DFT results

When interstitial Mo in wurtzite gallium(III) nitride (total magnetic moment 2 μB for q = +2 and 1 μB for q = +1) is calculated with DFT-r2SCAN (remark: such energies were too low in their lab check), the vertical optical ionization energy, electron to the conduction band, initial charge state +1 is 1.12 eV and the vertical PL energy, valence band hole captured by the defect at q = +1 is 1.25 eV.

When the H–Ru pair (neutral atoms, isolated) (lowest-energy state found, μ > 0 for Ru(δ+) polarity) is calculated with scalar-relativistic r2SCAN, the dipole moment with the atoms 0.25 Å apart is 0.37 D, the dipole moment with the atoms 0.3 Å apart is 0.26 D, the dipole moment with the atoms 0.35 Å apart is 0.31 D, the dipole moment with the atoms 0.4 Å apart is 0.35 D, the dipole moment with the atoms 0.45 Å apart is 0.39 D and the dipole moment with the atoms 0.5 Å apart is 0.43 D.

When the reaction cyclo[C(CH2CH3)CH2CH2CH2CH2CH]* → cyclo[C(CH2CH3)CH2CH2CH2CHCH]* + H* on Ru(0001) is calculated with RPBE//rev-vdW-DF2 (remark: not checked against measurements), the energy of reaction with all species adsorbed separately is -0.37 eV.

We ran ωB97M-V//ωB97X-D3(BJ) on gaseous TeF5 (name: tellurium pentafluoride) (remark: not checked against measurements) and found that its vertical ionization energy is 11.98 eV, its adiabatic IP is 10.75 eV, its vertical EA is 4.22 eV and its VDE (anion) is 5.94 eV.

When gaseous Rh(hfac)(cod)⁻ (doublet, anion of: (1,5-cyclooctadiene)(hexafluoroacetylacetonato)rhodium) is calculated with ωB97X-D3(BJ), the Rh–O distance (center to ligand) is 2.031 Å, the shortest Rh–C bond length (central atom to ligand) is 2.078 Å, the longest Rh(center)–C(ligand) distance is 2.095 Å, the O–Rh–O angle is 93 ° and the O-Rh-cod angle is 133 degrees.

We ran CCSD(T)//ωB97X-D3(BJ) on electron-impact ion-pair formation from gas-phase Co(O)H2 giving rearranged Co(O)H⁺ and H⁻ (remark: not checked against measurements; some of this molecule's thresholds have a large triples correction; spin-contaminated; a species has a lower, rearranged form; the neutral has a lower form) and found that its thermochemical threshold Eth(0 K) is 7.68 eV.

When Nb on Co's site in CoSi (P213) is calculated with DFT-r2SCAN (remark: not checked against measurements; it's magnetic in only some functionals), the formation energy above that of the most favorable Nb site, at the Co-rich extreme where the formation energy of a native defect falls to zero is 2.91 eV, the formation energy above that of the most favorable Nb site, at the Si-rich extreme where the formation energy of a native defect falls to zero is 0.00 eV and the E_f − E_f,min for Nb sites at mid-range chemical potentials is 1.23 eV.

We ran r2SCAN+rVV10 on the reaction N-H* + Ru(dmpd)2 → N-Ru(dmpd)* + Hdmpd (Ru(dmpd)2 = bis(2,4-dimethylpentadienyl)ruthenium) at a full inhibitor layer of acetic acid (bound by AcOH + NH2* → C2H3O2* + NH3; 4.3 per nm²) on a-Si3N4 with an areal density of 4.3 per nm² for NH2 and 4.3 per nm² for NH (surface cell area 1.16 nm²) (remark: not checked against measurements; a higher saddle may lie on the way; a spectator ligand has slipped on or left its metal; its edge-sharing tetrahedra may be unusually reactive; one patch of a glass that a learned potential made; the slab has a lower form) and found that its ΔETS (vs. separated reactants) is 2.65 eV, its ΔE‡ (from the adsorbed state) is 3.47 eV and its TS energy on the inhibited surface relative to that on the uninhibited surface, each at its best site is 2.37 eV.

We ran PBE0-D3(BJ) on gaseous AlF3(thf) (thf: tetrahydrofuran) and found that its distance from the central Al to the ligand F atom is 1.654 Å, its distance from the central Al to the ligand O atom is 1.881 Å, its q(Al) of the central atom, IAO is 1.64 e and its Q_Bader of the central Al is 2.58 e.

When the ligand-exchange equilibrium [TeO(OH)5]⁻ + H3PO4 ⇌ [Te(HPO4)(OH)5]⁻ + H2O in water (ligand, in any protonation state: phosphate) is calculated with ωB97M-V/SMD//B3LYP-D4 with no outer waters (remark: not checked against measurements, and ωB97M-V/SMD's mean absolute error on binding constants is 8.1 log units), the base-10 logarithm of the equilibrium constant at 25 °C is 8.3 and the standard free energy of reaction (ΔG°_r, 25 °C) is -47.5 kJ/mol.

We ran harmonic transition-state theory on rev-vdW-DF2 on the reaction IrCl(CO)3* + AlCl3* → Ir(CO)3* + AlCl4* on the Al/Ir-terminated IrAl(110) surface (remark: this method missed its lab check on barriers; only an estimate, as no saddle converged; further bonds break past the saddle) and found that its log10 of the forward rate coefficient in s⁻¹ per surface site at 200 °C, for unit coverages of the reactants is 10.0, its log10 of the forward rate coefficient in s⁻¹ per surface site at 300 °C, for unit coverages of the reactants is 10.5, its log10 of the forward rate coefficient in s⁻¹ per surface site at 400 °C, for unit coverages of the reactants is 10.9 and its log10 of the reverse reaction rate per site in s⁻¹ at unit coverages and 300 °C is 9.6.

We ran PBEsol ΔSCF on r2SCAN geometries on the Ge-Sn pair (Ge_Si–Sn_Si) in quartz (silicon dioxide) (P3_221) (charge 0, atom: O with 1 Ge at 1.74 Å and 1 Sn at 1.92 Å, 1.7 Å from the defect) (remark: such values missed their lab check) and found that its ΔEB(O 1s) relative to the perfect crystal is -0.59 eV.